oxygen (coordination number 3) next to Sn and Nb in the HfO2 host with μ(O) at −3 eV relative to its reference by VASP (PBEsol, Makov-Payne) → trap depth of the first electron 1.10 eV, first-electron relaxation energy 0.662 eV, effective electron correlation energy U 0.292 eV, E_b -0.00111 eV